crystal; space group; functional; cell parameter a [Å]; cell parameter along the b axis [Å]; lattice parameter c [Å]
HfZrN2; Pmmn; r2SCAN; 3.165; 5.454; 5.485